Computed values

| compound | space group | method | work function φ [eV] |
|---|---|---|---|
| (010)-oriented Pd₁₃Te₂ surface | No. 2 | r2SCAN meta-GGA | 4.75 |